{"compound": "Nb2NiPt", "space_group": "P2/m", "system": "+0.75% biaxial strain parallel to (001)", "method": "DFT (PBEsol)", "density of states N(E) averaged over approximately EF ± 0.2 eV [states/eV per atom]": 0.960, "E_strained − E_unstrained [meV atom⁻¹]": 1.841, "mean in-plane stress (negative in compression) [GPa]": 2.919}
{"compound": "Co4AgNiAl2", "space_group": "Cmmm", "method": "DFT (PBEsol)", "density of states N(E) averaged over approximately EF ± 0.2 eV [states/eV per atom]": 1.172, "spin polarization around the Fermi energy [%]": -68.06, "largest atomic spin magnetic moment [μ_B]": 1.116}
{"compound": "CoAu2Sn4", "space_group": "C2/m", "method": "DFT (PBEsol)", "density of states N(E) averaged over approximately EF ± 0.2 eV [states/eV per atom]": 0.460}
{"compound": "V2Fe3Sn3", "space_group": "Pmmm", "method": "r2SCAN meta-GGA", "density of states N(E) averaged over approximately EF ± 0.2 eV [states/eV per atom]": 0.560, "spin polarization around the Fermi energy [%]": -19.36, "largest atomic spin magnetic moment [μ_B]": 2.657}
{"compound": "alpha-yttrium dicarbide", "system": "uniaxial strain ε = -1% along [110]", "method": "r2SCAN meta-GGA", "density of states N(E) averaged over approximately EF ± 0.2 eV [states/eV per atom]": 0.242, "average electron speed at the Fermi level [10⁵ m/s]": 9.629, "E_strained − E_unstrained [meV atom⁻¹]": 0.881, "uniaxial stress σ (positive in tension) [GPa]": -2.135}
{"compound": "Mn3Cu2Cd3", "space_group": "Immm", "method": "DFT (PBEsol)", "density of states N(E) averaged over approximately EF ± 0.2 eV [states/eV per atom]": 0.760, "spin polarization around the Fermi energy [%]": -53.02, "largest atomic spin magnetic moment [μ_B]": 3.556}
{"compound": "La2TbAg", "space_group": "P4/mmm", "method": "HSE06 hybrid DFT", "density of states N(E) averaged over approximately EF ± 0.2 eV [states/eV per atom]": 0.885, "spin polarization around the Fermi energy [%]": -18.28, "largest atomic spin magnetic moment [μ_B]": 6.640}
{"compound": "Nb3Co3Ge2Si", "space_group": "P-62m", "method": "DFT (PBEsol)", "density of states N(E) averaged over approximately EF ± 0.2 eV [states/eV per atom]": 0.804, "spin polarization around the Fermi energy [%]": 1.10, "largest atomic spin magnetic moment [μ_B]": 0.462}